| Crystal | System | Theory | Remark | Isotropic ¹¹⁵In hyperfine coupling a [MHz] | Axial ¹¹⁵In hyperfine coupling b (A∥ = a + 2b) [MHz] |
|---|---|---|---|---|---|
| c-In2O3 | Al_In-Mo_In associate, charge +1, spin 1, on the In site with 6 O at a mean 2.18 Å and the In site with 6 O at a mean 2.19 Å, about C1 symmetry, nucleus: In with 6 O at 2.11 to 2.28 Å, 3.37 Å from the atom with the most spin | r2SCAN on HSE06 geometries | the isotropic part lacks core polarization | 89.2 | 1.08 |
| zinc-blende InP | N_P-O_P associate, charge 0, spin 1/2, about Cs symmetry, nucleus: In with 4 P at 2.56 Å, 4.25 Å from the atom with the most spin, mean of 2 alike | DD-PBE0 on HSE06 geometries | the isotropic part lacks core polarization | 106 | 5.35 |